First-principles data

GeAs2 (Pbam) was studied in r²SCAN+rVV10, where its bulk modulus equals 27 GPa. rhombohedral TiCrC2 (R-3m) was studied in DFT (PBEsol), where its bulk modulus equals 311 GPa. tetragonal CuAl3P2Se2 (P-4m2) was studied in r2SCAN meta-GGA, where its bulk modulus equals 81 GPa. orthorhombic TlBaVO4 (Pnma) was studied in r2SCAN meta-GGA, where its bulk modulus equals 53 GPa.